First-principles data

The (11-20) surface of Ca4N2BrI in R-3m (5.6 Å film) was studied in PET-MAD-S 1.6 (machine-learned potential), where its surface energy equals 0.83 J/m².